Computed values

DFT-r2SCAN run on Ni9RuGa2 [P4/mmm, tetragonal] finished: colour CIELAB (L*) = 86, colour CIELAB (a*) = 0.00, colour CIELAB (b*) = 4, colour CIELAB (C*) = 4
DFT-r2SCAN run on Ru4ZnAl5 [P4/mmm] finished: colour CIELAB (L*) = 72, colour CIELAB (a*) = 0.00, colour CIELAB (b*) = 4, colour CIELAB (C*) = 4
DFT-r2SCAN run on Pd6Si [Cmcm, orthorhombic] finished: colour CIELAB (L*) = 81, colour CIELAB (a*) = 3, colour CIELAB (b*) = 3, colour CIELAB (C*) = 4
DFT-r2SCAN run on BaCaCuGe3 [Fmmm, orthorhombic] finished: colour CIELAB (L*) = 73, colour CIELAB (a*) = -3, colour CIELAB (b*) = 4, colour CIELAB (C*) = 5
DFT-r2SCAN run on Sr2Rh3IrGa4 [P-4m2, tetragonal] finished: colour CIELAB (L*) = 82, colour CIELAB (a*) = 1, colour CIELAB (b*) = 4, colour CIELAB (C*) = 4
DFT-r2SCAN run on SrMg2In3 [P63/mmc] finished: colour CIELAB (L*) = 90, colour CIELAB (a*) = 1, colour CIELAB (b*) = 1, colour CIELAB (C*) = 1
DFT-r2SCAN run on VNiRhZn [P4mm] finished: colour CIELAB (L*) = 79, colour CIELAB (a*) = 1, colour CIELAB (b*) = 3, colour CIELAB (C*) = 3
DFT-r2SCAN run on Ca3Ir4Ge4 [Immm, orthorhombic] finished: colour CIELAB (L*) = 79, colour CIELAB (a*) = 0.00, colour CIELAB (b*) = 4, colour CIELAB (C*) = 4